Q: What does PBEsol give for the band of the symmetric Hf-N stretch of N bonded to two C and Hf (mixed with the rock of CH3 bonded to N; symmetric N-C stretch of CH3 bonded to N; one mode per cell) at the reacting site after the step La-O-H* + Hf(NMe2)4 → La-O-Hf(NMe2)3* + HNMe2 (earlier: LaCp3 binds at O-H and loses Cp as CpH, then H2O replaces the grafted group's Cp with OH, releasing CpH (twice)) on α-cristobalite SiO2(101) with 4.9 single silanols per nm² (1.6 nm² cell) (remark: such values missed their lab check in r2SCAN+rVV10; another conformer than in r2SCAN+rVV10; other bonds also changed, which the equation doesn't show; the product may have lower forms)?
A: The harmonic vibrational wavenumber ν̃ is 518 cm-1.

Task: estimate the B2GP-PLYP-D3(BJ)//ωB97X-D3(BJ) result for the gas-phase ion-pair formation e⁻ + Zn(NMe2)2 → Zn(NMe2)⁻ + NMe2⁺ (rearranged) + e⁻ (remark: not checked against measurements).
Answer: Eth (thermochemical, 0 K) 7.36 eV

Task: estimate the G0W0@ωB97X-D3(BJ)//ωB97X-D3(BJ) result for gaseous RuFCl2 (name: dichlorofluororuthenium) (remark: not checked against measurements).
Answer: negative of the energy of occupied level 19 relative to vacuum, counted from the highest, degenerate levels grouped 16.0 eV, negative of the energy of occupied level 20 relative to vacuum, counted from the highest, degenerate levels grouped 16.0 eV, negative of the energy of occupied level 21 relative to vacuum, counted from the highest, degenerate levels grouped 16.8 eV, negative of the energy of occupied level 22 relative to vacuum, counted from the highest, degenerate levels grouped 25.1 eV, negative of the energy of occupied level 23 relative to vacuum, counted from the highest, degenerate levels grouped 25.5 eV and negative of the energy of occupied level 24 relative to vacuum, counted from the highest, degenerate levels grouped 35.7 eV

Task: estimate the r²SCAN+rVV10 on r²SCAN geometries result for brittle cleavage parallel to the (001) crystallographic plane of TiSi₂ in Cmcm, no. 63 (C49 structure, axes a < c < b, cleaved across a 1.78 Å interplanar gap, both faces Ti+Si terminated) (remark: not checked against measurements).
Answer: relaxed work of separation W_sep in the 1×1 surface cell (both surfaces combined) 3.74 J/m^2, ideal work of separation W_sep to create two unrelaxed surfaces 4.02 J/m^2 and critical stress σc for rigid cleavage, estimated at the r²SCAN peak-stress opening 36.2 GPa

Task: estimate the r2SCAN result for diffusion of the pair of substitutional As and a vacancy on Si sites along the Σ11 (113)[1-10] symmetric tilt grain boundary in fluorite CoSi2 (remark: not checked against measurements).
Answer: ΔE_seg (reference: same defect in bulk CoSi₂, negative = segregation favored) -1.74 eV

Task: estimate the r2SCAN result for one Ar atom captured by the Ti monovacancy in TiAlN₂ in I4₁/amd, no. 141 (Ar coordinated by 6 N + 7 Ti + 5 Al, one Al relocated to an Ti site).
Answer: q_Bader(Ar) -0.16 e and Ar Bader volume 13.0 Å^3

Q: What does PBEsol give for the band of the symmetric B-Cl stretch of Cl bonded to B (mixed with the Si-B stretch of B bonded to two Cl and Si; the higher in wavenumber of 2 such; one mode per cell) at the reacting site after the step Si-H* + BCl3 → Si-BCl2* + HCl on dimerized Si(100) slab (2×1 reconstruction, one terminal H per dimer atom) (cell area 1.2 nm²) (remark: the product may have lower forms)?
A: The harmonic vibrational wavenumber ν̃ is 851 cm-1.

Q: What does r2SCAN give for an O atom (bonded to 3 In; 2.64 Å from the defect) at interstitial H (charge -1; as a hydroxyl; nearest metals In at 2.6 Å, Zn at 2.8 Å, In at 2.8 Å, In at 2.9 Å and In at 3.0 Å) in a-In–Ga–Zn–O with cation ratio In:Ga:Zn = 3:1:1 (remark: not checked against measurements; a learned potential made the glass; it may ionize in a larger cell; metals trap two of the electrons, and in HSE06 such forms are almost never as stable as charge +1; includes a lasting rearrangement of the glass; without the cell's charged background, about 0.2 eV higher per unit of positive charge; with the core hole its sign may differ)?
A: The O 1s binding energy shift without final-state effects, relative to the O average in the defect-free film is -0.33 eV and the O 1s binding energy shift without final-state effects, relative to the same atom in the absence of the defect is -0.16 eV.